Simulation summary

With r2SCAN+rVV10//rev-vdW-DF2, we obtain for Ru(C2H5) on the (10-11) surface of ruthenium (remark: the same calculation in rev-vdW-DF2 missed its lab check) a formation energy relative to Ru(s), CH4(g) and H2(g) of 1.30 eV. Calculations on CHC on the (110) surface of tungsten with rev-vdW-DF2 (remark: this method missed its lab check) yield an E_form using CH4 gas and H2 gas as references of 0.70 eV. With DFT-r2SCAN, we obtain for an O vacancy near the interface of Hf0.5Zr0.5O2/SiO2 on Si(001) (4.7 Å into the amorphous Hf0.5Zr0.5O2 from interface 3, the second interface of SiO2 with Hf0.5Zr0.5O2, at a site bonded to 2 Hf + 1 Zr, Fermi level at the VBM of Si, against O2 molecules) (remark: one site in one model; includes a wider rearrangement of the stack; not converged with the cell's size; a lower structure may be missing; not checked against measurements) a ΔHf (q = +2) of 5.20 eV. Calculations on CH2CHCH adsorbed on Hf/N-terminated HfN(100) with r2SCAN+rVV10//rev-vdW-DF2 (remark: the same calculation in rev-vdW-DF2 missed its lab check) yield an E_form using CH4 gas and H2 gas as references of 2.62 eV. With r2SCAN+rVV10//rev-vdW-DF2, we obtain for CNC(CH3)NC adsorbed on Rh(111) already carrying 9.9 O adatoms per square nanometre (1.01 nm² cell) (remark: the same calculation in rev-vdW-DF2 missed its lab check on clean surfaces; the layer rearranges into a higher form than its reference, and a lower one may exist; the search may have missed a lower arrangement of the layer; the slab's lower magnetic state isn't used) an energy of formation from CH4(g), NH3(g) and H2(g) of 6.99 eV and a shift in adsorption energy vs. the clean surface (positive if weaker) of 1.73 eV. With optB88-vdW//rev-vdW-DF2, we obtain for SiI2N(C(CH3)(NCH(CH3)2))(CH(CH3)2) adsorbed on the Si-terminated NiSi2(111) surface (remark: the same calculation in rev-vdW-DF2 missed its lab check) an E_form relative to CH4, NH3, SiH4, HI and H2 gases of 3.25 eV. With HSE06 (relaxed in HSE06), we obtain for interstitial F in a-InGaZnO4 at a reduced density of 5.24 g/cm³ (at a site where it rests at charge -1 as a fluoride ion, with F bonded to Zn at 2.21 Å, In at 2.22 Å, In at 2.63 Å, Fermi level at the conduction band minimum, against ½F2) (remark: a learned potential made the glass; not checked against measurements; one site in one model) a charged-state formation energy (q = -1) of -3.52 eV. Calculations on an interstitial H2O (molecular or as 2 OH) in a-In-Ga-Zn-O with In:Ga:Zn = 2:1:1 (at a site beside a void where it rests at charge 0 as two hydroxyls, with O bonded to Ga at 1.99 Å, In at 2.17 Å, In at 2.49 Å, and O bonded to In at 2.04 Å, In at 2.15 Å, Fermi level at the conduction band minimum, against water vapour) with DFT-r2SCAN (remark: a learned potential made the glass; not checked against measurements, and a related check on crystals missed; without dispersion; one site in one model) yield a charged-state formation energy (q = 0) of -1.70 eV. Calculations on CH2CHC on the Mo/Si-terminated (110) surface of tetragonal MoSi2 with optB88-vdW//rev-vdW-DF2 (remark: the same calculation in rev-vdW-DF2 missed its lab check) yield an E_form using CH4 gas and H2 gas as references of 2.41 eV. Calculations on SiCl2N(CH3)2 on the mixed cobalt/silicon-terminated CoSi (100) surface with r2SCAN+rVV10//rev-vdW-DF2 (remark: the same calculation in rev-vdW-DF2 missed its lab check; the slab's lower magnetic state isn't used) yield an E_form relative to CH4, NH3, SiH4, HCl and H2 gases of -2.33 eV. With optB88-vdW//rev-vdW-DF2, we obtain for adsorbed cyclo-CH2CH2CH2CHCHCH on the (111) surface of copper (remark: the same calculation in rev-vdW-DF2 missed its lab check) an E_form using CH4 gas and H2 gas as references of 5.31 eV. With HSE06 (relaxed in HSE06), we obtain for the molecular N2 interstitial defect in amorphous GaZnO (Ga/Zn = 1/1) (at a site beside a void where it rests at charge 0 as an N2 molecule, with N bonded to no metal, and N bonded to no metal, Fermi level at the conduction band minimum, against N2 gas) (remark: a learned potential made the glass; not checked against measurements; without dispersion; one site in one model) a charged-state formation energy (q = 0) of 0.95 eV. Calculations on the N_O defect in a-In-Ga-Zn-O with a cation ratio of In:Ga:Zn = 2:2:1 (mean over sites, Fermi level at the conduction band minimum, against ½N2 and ½O2) with DD-PBE0 (remark: a learned potential made the glass; not checked against measurements, and a related check on crystals missed; a single hole may be bound too weakly) yield a charged-state formation energy (q = 0) of 4.70 eV. Calculations on SiClF2 adsorbed on Ni/Si-terminated NiSi(111) with optB88-vdW//rev-vdW-DF2 (remark: the same calculation in rev-vdW-DF2 missed its lab check) yield a formation energy relative to HF(g), SiH4(g), HCl(g) and H2(g) of -4.47 eV. With HISS, we obtain for the molecular O2 interstitial defect in amorphous InZnO (In/Zn = 5/1) (at a site beside a void where it rests at charge 0 as a triplet O2 molecule, with O bonded to In at 2.65 Å, and O bonded to In at 2.54 Å, Fermi level at the conduction band minimum, against O2 gas) (remark: a learned potential made the glass; not checked against measurements, and a related check on crystals missed; without dispersion; one site in one model) a charged-state formation energy (q = 0) of 1.01 eV, a charged-state formation energy (q = -1) of -0.28 eV and a charged-state formation energy (q = -2) of -0.35 eV. With rev-vdW-DF2, we obtain for CCHNC on the (111) surface of nickel (remark: this method missed its lab check) an energy of formation from CH4(g), NH3(g) and H2(g) of 4.68 eV. Calculations on adsorbed cyclo-C(CC)CCCHCHCH on the (321) surface of molybdenum with optB88-vdW//rev-vdW-DF2 (remark: the same calculation in rev-vdW-DF2 missed its lab check) yield an E_form using CH4 gas and H2 gas as references of 6.94 eV. With rev-vdW-DF2, we obtain for atomic O adsorbed on N-terminated ε-TaN(10-11) (remark: this method missed its lab check) an E_form using H2O gas and H2 gas as references of -2.29 eV. Calculations on interstitial O in amorphous In-Ga oxide (In:Ga = 3:1) (at a site where it rests at charge 0 as a peroxide ion, with O bonded to In at 2.12 Å, In at 2.13 Å, In at 2.63 Å, and O bonded to In at 2.16 Å, In at 2.41 Å, In at 2.54 Å, Fermi level at the conduction band minimum, against ½O2) with HSE06 (relaxed in HSE06) (remark: a learned potential made the glass; not checked against measurements, and a related check on crystals missed; one site in one model) yield a charged-state formation energy (q = 0) of 0.86 eV, a charged-state formation energy (q = -1) of 0.81 eV and a charged-state formation energy (q = -2) of -0.22 eV. Calculations on interstitial fluorine in amorphous indium gallium oxide (In:Ga = 2:1) (at a site where it rests at charge -1 as a fluoride ion, with F bonded to In at 2.09 Å, In at 2.40 Å, In at 2.41 Å, Fermi level at the conduction band minimum, against ½F2) with DFT-HSE06 (remark: a learned potential made the glass; not checked against measurements; one site in one model; includes a lasting rearrangement of the glass) yield a charged-state formation energy (q = -1) of -3.03 eV. Calculations on SiBrI2 adsorbate on NbSi2(10-12), Si-terminated with optB88-vdW//rev-vdW-DF2 (remark: the same calculation in rev-vdW-DF2 missed its lab check) yield a formation energy relative to HBr(g), SiH4(g), HI(g) and H2(g) of -3.62 eV. Calculations on AlHCp adsorbed on Al/Ni-terminated NiAl(110) with r2SCAN+rVV10//rev-vdW-DF2 (remark: the same calculation in rev-vdW-DF2 missed its lab check; some starts fell apart, so it may be short-lived) yield a formation energy relative to Al(s), CH4(g) and H2(g) of 5.20 eV. With HSE06 (relaxed in HSE06), we obtain for O-site F in amorphous In-Zn mixed oxide ([In]:[Zn] = 1:1) (at an O site originally bonded to Zn at 1.95 Å, In at 2.05 Å, In at 2.11 Å, Fermi level at the conduction band minimum, against ½F2 and ½O2) (remark: a learned potential made the glass; not checked against measurements; one site in one model; the ion has left its site, so it's more like an interstitial near a neutral vacancy) a charged-state formation energy (q = -1) of 0.45 eV. With HISS, we obtain for interstitial H near the interface of SiO2 on Si(001) under 1.5% biaxial tension (0.4 Å into the amorphous SiO2 from interface 1, bonded to 1 Si at charge +1, bonded to 1 H at charge -1, Fermi level at the VBM of Si, against H2 molecules) (remark: one site in one model; includes a wider rearrangement of the stack; not checked against measurements) a ΔHf (q = +1) of -0.28 eV.